DFT results

Fe–W–B metallic glass (72 at.% Fe, 13 at.% W and 15 at.% B)
functional: r2SCAN
remark: a learned potential made the glass
mass density: 9.518 g cm⁻³
mean number of nearest neighbours: 12.285
mean nearest-neighbour bond distance: 2.540 Å
E_form: 0.145 eV atom⁻¹